{"compound": "CaCdCu4O6", "space_group": "Pmm2", "system": "+3% biaxial strain in the (100) plane, other dimensions held", "method": "r²SCAN", "remark": "doubtful: two programs disagree under PBEsol", "shortest Cu–neighbor distance in the first coordination shell [Å]": 1.875}
{"compound": "CuAu2AsTe4", "space_group": "I-42m", "method": "r²SCAN", "electronic density of states near the Fermi level (within about 0.2 eV) [states/eV per atom]": 0.450}
{"compound": "Y2PTe", "space_group": "R-3m, No. 166", "method": "r²SCAN-L", "formation energy from the elements [eV per atom]": -1.7}
{"compound": "K5AuO2S", "space_group": "P4/mmm, No. 123", "method": "r²SCAN", "lowest zone-center optical phonon frequency (negative if imaginary) [1/cm]": 50.39}
{"compound": "Ba2IrCu", "space_group": "R3m, No. 160", "method": "HSE03+SOC", "V/N [Å³ per atom]": 36}
{"compound": "CdPbF6", "space_group": "R-3", "system": "on the lattice of MgPbF6", "method": "r²SCAN", "nearest-neighbor distance averaged over all atoms [Å]": 2.080, "mean distance d_avg of the 6 nearest atoms from the Cd site [Å]": 2.195}
{"compound": "Y3PBi2", "space_group": "P-3m1, No. 164", "method": "DFT-LDA", "V/N [Å³ per atom]": 26}
{"compound": "NiNbAl2", "space_group": "P4/mmm", "method": "r²SCAN", "electronic density of states near the Fermi level (within about 0.2 eV) [states/eV per atom]": 0.537, "mean carrier speed at the Fermi energy [10⁵ m/s]": 4.200, "free-carrier plasma energy averaged over all directions [eV]": 4.518, "ω_p (basal plane) [eV]": 4.542, "c-axis Drude plasma frequency [eV]": 4.471, "⟨ρλ⟩ (orientational average) [10⁻¹⁶ Ω m²]": 11.49}
{"compound": "K2LaYO4", "space_group": "P2/m, No. 10", "method": "GGA-PBEsol", "formation energy from the elements [eV per atom]": -2.8}
{"compound": "NiCu3", "space_group": "Cmmm, No. 65", "method": "AM05", "V/N [Å³ per atom]": 11}
{"compound": "Cs2PoI6", "space_group": "I4/m", "system": "+4.5% biaxial strain in the (001) plane", "method": "r²SCAN+D3(BJ)-ATM", "mean clamped-ion dielectric constant": 4.310, "directionally averaged long-wavelength refractive index": 2.076, "optical birefringence (extraordinary minus ordinary)": 0.015}
{"compound": "TiRuAl2", "space_group": "Fm-3m, No. 225", "method": "DFT-LDA", "calculated bandgap energy [eV]": 0.0}
{"compound": "Hf3GeO8", "space_group": "I-42m, No. 121", "method": "r²SCAN+D3(BJ)", "ω_max(Γ) of the simulation cell [1/cm]": 776.3}
{"compound": "Cs2KInBr4", "space_group": "P2/m", "system": "at 1.5 GPa", "method": "rSCAN", "calculated bandgap energy [eV]": 3.1}
{"compound": "Cs2AlCl5", "space_group": "I4mm, No. 107", "method": "PET-OMAD-S (machine-learned potential)", "remark": "without LO-TO splitting", "highest optical phonon frequency at Γ [1/cm]": 438}
{"compound": "Na2Li2CaP2", "space_group": "R-3m, No. 166", "system": "-1.6% [1-100] uniaxial strain", "method": "r²SCAN", "remark": "without LO-TO splitting", "highest optical phonon frequency at Γ [1/cm]": 429}
{"compound": "VNiSi", "space_group": "Imma, No. 74", "system": "at the lattice parameters of NbNiSi", "method": "HSE", "electronic density of states near the Fermi level (within about 0.2 eV) [states/eV per atom]": 0.537}
{"compound": "Zr6RhSn", "space_group": "Pm-3, No. 200", "method": "SG4", "V/N [Å³ per atom]": 20}
{"compound": "Sc2InAl3N6", "space_group": "P-3m1", "method": "HSE", "lowest zone-center optical phonon frequency (negative if imaginary) [1/cm]": 97.18}
{"compound": "B2NP", "space_group": "P-4m2, No. 115", "system": "(110) biaxial strain, ε_∥ = +2.4%, ε_⊥ = 0", "method": "HSE", "calculated minimum direct energy gap [eV]": 2.283}
{"compound": "LiS2", "space_group": "P21/c, No. 14", "method": "HSE", "calculated bandgap energy [eV]": 1.4}
{"compound": "Zr2Ta2Cu", "space_group": "I4/mmm, No. 139", "method": "PET-OMAD-S (machine-learned potential)", "remark": "without LO-TO splitting", "highest optical phonon frequency at Γ [1/cm]": 199}
{"compound": "Cu2CdSnSTe3", "space_group": "Cm, No. 8", "method": "DFT-LDA", "electronic density of states near the Fermi level (within about 0.2 eV) [states/eV per atom]": 0.058}
{"compound": "Ta5W", "space_group": "P4/mmm, No. 123", "method": "PET-OMat-S (machine-learned potential)", "formation energy from the elements [eV per atom]": 0.0}